Simulation summary

Within PBE, Pd2GeSi (space group Pmn21, no. 31) is found to have an average DOS within approximately ±0.2 eV of the Fermi level of 0.269 states/eV per atom.
A (11-20)-oriented surface of tungsten molybdenum chromium nitride WMo2CrN4 (space group P-3m1, no. 164) (7.0-Å-thick slab) was studied in LDA (remark: doubtful), where its average DOS within approximately ±0.2 eV of the Fermi level equals 0.665 states/eV per atom.
the intermetallic CoRhAl (11-20) surface (space group P3m1, no. 156) (5.4-Å-thick slab) was studied in AM05, where its average DOS within approximately ±0.2 eV of the Fermi level equals 1.298 states/eV per atom, its spin polarization near the Fermi level equals -49.12 % and its largest local magnetic moment (spin contribution) equals 1.553 μB.
Within LDA, an atomically thin sheet of niobium molybdenum selenide NbMoSe4 (space group Pmma, no. 51) (4-layer-thick film) (remark: doubtful: the cell may not be fully relaxed) is found to have an average DOS within approximately ±0.2 eV of the Fermi level of 0.642 states/eV per atom.